[rev-vdW-DF2//r2SCAN+rVV10] Si(111):H with one H per top Si, etch step (*Si)GeI3 + H(g) → *Si• + GeHI3(g) (H• breaking the last Ge-Si back bond, from the Ge side), 1.15 nm^2 surface supercell (remark: not checked against measurements): adsorption energy before reaction (negative if bound) = -0.09 eV, reaction energy (from the separated reactants to the separated products) = -0.56 eV
[RPBE//r2SCAN+rVV10] Ir(111), with a quarter layer of O in fcc hollows (2×2), etch step *Ir + *OH + HF(g) → *Ir-F + H2O(g) (HF turning OH into H2O; once the site has reacted with 1 HF), 1.02 nm^2 surface supercell (remark: not checked against measurements): adsorption energy before reaction (negative if bound) = -0.02 eV, reaction energy (from the separated reactants to the separated products) = -0.02 eV, reaction energy (from the separated reactants to the adsorbed products, before desorption) = -0.66 eV, desorption energy of the gaseous product = 0.64 eV
[RPBE//r2SCAN+rVV10] 4H-polytype SiC(000-1) otherwise covered by H, reaction SiH4(g) → SiH3* + H* (dissociative adsorption) at two neighbouring top atoms (bare C and bare C), periodic surface cell, 0.98 nm² (remark: not checked against measurements): adsorption energy before reaction (negative if bound) = 0.14 eV, reaction energy (from the separated reactants to the product) = -3.65 eV
[RPBE//r2SCAN+rVV10] amorphous SiO2 with 4.1 F per nm², ligand transfer F* + SiCl2(CH3)2 → Cl* + SiFCl(CH3)2, which hands Cl to a top Si atom (originally bonded to 3 O and 1 F), 1.45 nm² cell (remark: not checked against measurements; one patch of a glass that a learned potential made): adsorption energy before reaction (negative if bound) = 0.44 eV, reaction energy (from the separated reactants to the separated products) = 0.11 eV, reaction energy (from the separated reactants to the adsorbed products, before desorption) = 0.66 eV, desorption energy of the gaseous product = -0.55 eV
[HSE06-D3(BJ)//r2SCAN+rVV10] bare monoclinic HfO2(-111), ligand transfer O* + CF4 → O-CF3* + F*, which hands F to a top Hf atom (originally bonded to 6 O), 1.31 nm² cell (remark: not checked against measurements): adsorption energy before reaction (negative if bound) = -0.28 eV, reaction energy (from the separated reactants to the product) = -2.07 eV
[HSE06-D3(BJ)//r2SCAN+rVV10 with a ωB97M-V cluster correction] (0001) face of beta-Si3N4 carrying 6.0 NH2 and 6.0 NH groups per square nanometer, etch step (*N)2(*NH)SiCl + HF(g) → (*N)2(*NH)SiF + HCl(g) (HF replacing Cl), supercell cross-section 1.50 nm² (remark: not checked against measurements): adsorption energy before reaction (negative if bound) = -0.45 eV, reaction energy (from the separated reactants to the separated products) = -0.50 eV, reaction energy (from the separated reactants to the adsorbed products, before desorption) = -0.87 eV, desorption energy of the gaseous product = 0.37 eV
[rev-vdW-DF2//r2SCAN+rVV10] 2×1-reconstructed Si0.5Ge0.5(100) surface, one H per dimer atom, etch step Cl2(g) → Cl (on a further Ge) + Cl (on a further Si), with the surface's Si-Ge parted (the first reaction of Cl2 near the Si-Ge dimer bond of (*Ge)2(*GeH)SiH), Ge site with initial d(Ge–H) = 1.54 Å and d(Ge–Si) = 2.40, 2.41, 2.44 Å, 1.22 nm² supercell (remark: not checked against measurements; one random arrangement of the alloy): adsorption energy before reaction (negative if bound) = -0.26 eV, reaction energy (from the separated reactants to the product) = -3.03 eV
[RPBE//r2SCAN+rVV10] hydroxylated wurtzite ZnO(0001), with 5.6 bridging OH per nm², reaction O-H* + SnMe(NMe2)3 → O-SnMe(NMe2)2* + HNMe2 (first ligand exchange), 1.08 nm² cell (remark: not checked against measurements; the polar slab has an unscreened field): adsorption energy before reaction (negative if bound) = 0.40 eV, reaction energy (from the separated reactants to the separated products) = -0.16 eV, reaction energy (from the separated reactants to the adsorbed products, before desorption) = 0.24 eV, desorption energy of the gaseous product = -0.40 eV